With DFT (r2SCAN), we obtain for Cu2 Ge1 O3 in P6_3/m a bulk modulus B of 57 GPa.